Simulation summary

Task: estimate the HSE06, on the structure from r²SCANh, of the electrons alone, at long wavelengths result for rhombohedral potassium neodymium oxide KNdO<sub>2</sub> (space group R-3m, no. 166).
Answer: refractive index n (HSE06) 1.825 and birefringence at the HSE06 level 0.166

Q: What does r²SCAN+U give for triclinic Mn<sub>3</sub>Cr(PO<sub>4</sub>)<sub>4</sub> (space group P1, no. 1) (temperature: 300)?
A: The four-phonon contribution to the total scattering rate of heat-carrying phonons at 300 K (BTE, r2SCAN+U) is 7.0 % and the phonon mean free path at 50% cumulative lattice thermal conductivity at 300 K (BTE, r2SCAN+U) is 38.0 nm.

Q: What does r²SCAN give for tetragonal calcium ruthenium germanide CaRuGe (space group P4/nmm, no. 129)?
A: The total magnetic moment per atom is 0.0 μB/atom.

Q: What does r²SCAN give for monoclinic HfTeO<sub>5</sub> (space group P2<sub>1</sub>/c, no. 14)?
A: The cell volume per atom is 12 Å^3/atom.

Q: What does HSE06 give for AgCu2PS4 (space group I-42m)?
A: The highest Γ-point phonon frequency without LO–TO splitting (HSE06) is 513 cm⁻¹, the IR intensity of the strongest mode (HSE06) is 1027 km/mol per formula unit, the total IR intensity per unit volume (HSE06) is 12.83 km/mol per Å³, the fraction of the total IR intensity in the strongest line (HSE06) is 53 % and the frequency ω of the mode with the highest IR intensity at the HSE06 level is 510 cm⁻¹.

Q: What does r²SCAN give for orthorhombic Y<sub>4</sub>NiAu<sub>3</sub> intermetallic (space group Amm2, no. 38)?
A: The total magnetic moment per atom is 0.0 μB/atom.

Q: What does r²SCAN give for Cu2InAlSe2S2 (space group C2)?
A: The lattice thermal conductivity along the most conductive direction at 300 K (BTE, r2SCAN) is 5.51 W/(m K).

Q: What does G0W0@r²SCAN, with spin-orbit coupling where it matters, averaged at 300 K, over all directions give for Ag3Sn2Si3P6 (space group I-43m)?
A: The mean effective mass of conduction electrons from one-shot GW is 0.336 mₑ.